{"formula": "tetragonal ordered Sn0.5Si0.5Se2", "sg": "I-4", "xc": "PET-OMat-S (machine-learned potential)", "lowest zone-center optical phonon frequency (negative if imaginary) [1/cm]": 48.29, "mean phonon thermal conductivity κ_ph at a temperature of 300 K [W/m-K]": 1.863, "lattice thermal conductivity perpendicular to the c axis at room temperature [W/m-K]": 1.818, "lattice thermal conductivity parallel to c (300 K) [W/m-K]": 1.952, "mean phonon thermal conductivity κ_ph at room temperature, excluding phonon-isotope scattering [W/m-K]": 1.893}
{"formula": "NaKAuAs", "sg": "Ama2", "xc": "PET-MAD-S 1.6 (machine-learned potential)", "lowest zone-center optical phonon frequency (negative if imaginary) [1/cm]": 50.23}
{"formula": "chalcopyrite BeSiN2", "sg": "I-42d", "case": "-1% biaxial strain in the (110) plane", "xc": "PBEsol", "lowest zone-center optical phonon frequency (negative if imaginary) [1/cm]": 434.3, "mean phonon thermal conductivity κ_ph at a temperature of 300 K [W/m-K]": 201.2, "lattice thermal conductivity perpendicular to the c axis at room temperature [W/m-K]": 190.4, "lattice thermal conductivity parallel to c (300 K) [W/m-K]": 222.7, "mean phonon thermal conductivity κ_ph at room temperature, excluding phonon-isotope scattering [W/m-K]": 211.6}
{"formula": "trigonal HfOSn", "sg": "P3m1", "xc": "LDA", "lowest zone-center optical phonon frequency (negative if imaginary) [1/cm]": 63.70}